Formula, Space group, Method, Result
CsAgCaBr4, P21/m, HSE06, calculated minimum direct band gap 4.47 eV; calculated E_gap with SO coupling 4.39 eV
RhBi4, P4/nbm, r2SCAN+rVV10, rhodium electric field gradient (V_zz) -2.74 ×10²¹ V/m²; Rh-site field-gradient asymmetry parameter 0.00; bismuth electric field gradient (V_zz) -19.0 ×10²¹ V/m²; Bi-site field-gradient asymmetry parameter 0.38; modulus of the bismuth nuclear quadrupole coupling e²Qq/h 194 MHz; frequency of the uppermost Bi NQR line 31.9 MHz
Ca2AgIn, P4/mmm, r2SCAN, "resistivity × MFP, worst axis 12.7 ×10⁻¹⁶ Ω m²"
Sr2BiSbS5, Cmc21, r2SCAN+rVV10, valence-band separation E_v1 − E_v2 1.08 eV